Simulation summary

When KReF6 [Fm-3m] (+2% uniaxial strain along [110]) is calculated with WC (remark: doubtful: the average over energy may be far from the value at the Fermi level itself, and can even change the other way), the electronic DOS in a window of about ±0.2 eV centered on the Fermi energy is 1.031 states/eV per atom.